First-principles data

Formula & Symmetry & Method & Hole conductivity effective mass (directional harmonic mean) [m₀] \\
\hline
GeSiO4 & Pmn2_1, #31 & PBE & 1.297 \\